Os2Si2U (No. 139) | DFT (r2SCAN) | average second-order on-site IFC of U atoms 123 N/m | average second-order on-site IFC of Os atoms 293 N/m | average second-order on-site IFC of Si atoms 236 N/m